Simulation summary

As measured, TiN (Fm-3m) at ambient pressure has a plasma energy of 7 eV. We ran DFT-r2SCAN on δ-TiN (at 12 GPa) and found that its density of states within about 0.2 eV of the Fermi energy is 0.387 states/eV per atom, its average vF is 7.617 10⁵ m/s, its isotropically averaged Drude plasma energy is 8.109 eV and its bulk resistivity × MFP, directional mean is 5.876 10⁻¹⁶ Ω m².
When Cd (P6/mmm) is calculated with SCAN, the density of states within about 0.2 eV of the Fermi energy is 0.381 states/eV per atom.
We ran revTPSS on BiRuFe2O6 (R3) (remark: doubtful: the run may have ended in a false, metastable or unconverged electronic or spin state) and found that its density of states within about 0.2 eV of the Fermi energy is 0.483 states/eV per atom, its degree of spin polarisation around EF is -26.44 % and its largest on-site spin moment is 3.653 μB.
We ran DFT-PBE on B2 NiAl (Pm-3m) and found that its density of states within about 0.2 eV of the Fermi energy is 0.427 states/eV per atom and its average vF is 6.887 10⁵ m/s.
When RuIn2 (Fddd) is calculated with DFT-PBEsol, the density of states within about 0.2 eV of the Fermi energy is 0.128 states/eV per atom, the polycrystalline shear modulus in the Voigt-Reuss-Hill approximation is 54.00 GPa, the E_Hill is 142.7 GPa, the ν (Hill average) is 0.322, the longitudinal sound speed in the polycrystalline material is 4.492 km s⁻¹ and the shear sound speed (polycrystalline) is 2.303 km s⁻¹.
When NbNiSi4 (F222) (at 2 GPa) is calculated with optB88-vdW, the density of states within about 0.2 eV of the Fermi energy is 0.732 states/eV per atom.
We ran DFT (LDA) on Ta3Al2C3Si2 (R3m) and found that its density of states within about 0.2 eV of the Fermi energy is 0.228 states/eV per atom.
We ran DFT-r2SCAN on TaNbIr2 (P4/mmm) (+0.8% biaxial strain in the (001) plane) and found that its density of states within about 0.2 eV of the Fermi energy is 0.773 states/eV per atom, its energy relative to the unstrained structure is 2.814 meV/atom and its mean in-plane stress σ∥ (positive = tensile) is 3.858 GPa.
We ran DFT-PBEsol on Th2Pd (I4/mcm) and found that its density of states within about 0.2 eV of the Fermi energy is 1.113 states/eV per atom.
We ran DFT-r2SCAN on NbWCN (Pmm2) and found that its density of states within about 0.2 eV of the Fermi energy is 0.105 states/eV per atom.
We ran PBE+D3(BJ) on MoTaSe4 (P-6m2) and found that its density of states within about 0.2 eV of the Fermi energy is 0.441 states/eV per atom.
When Ni3Zn (Pm-3m) is calculated with DFT-PBEsol, the density of states within about 0.2 eV of the Fermi energy is 1.040 states/eV per atom, the average vF is 2.436 10⁵ m/s, the degree of spin polarisation around EF is -44.41 %, the polycrystalline shear modulus in the Voigt-Reuss-Hill approximation is 75.60 GPa, the E_Hill is 201.5 GPa and the elastic constant C11 is 249.6 GPa.